Computed values

compound; space group; case; functional; energy relative to the unstrained cell [meV/atom]; uniaxial stress, positive in tension [GPa]
Mn2FeNi; P4mm; +4.5% uniaxial strain along [100], other dimensions held; MEAM (force field); 16.02; 8.839